Crystal  Symmetry  Case  Theory  Remark  Result
rhombohedral ordered Zr$_{0.5}$Ti$_{0.5}$N  R-3m  vanadium at the titanium position, with 25% vanadium  optB88-vdW  doubtful  net spin magnetisation per cell 1.082 μB
4H-zinc sulfide  -  indium at the zinc position (site 2 of 2), with 6.25% indium  r2SCAN  doubtful: the moment doesn't fit the electron count, so bands are partly filled on this k-mesh  net spin magnetisation per cell 0.667 μB; highest spin moment of any atom 0.127 μB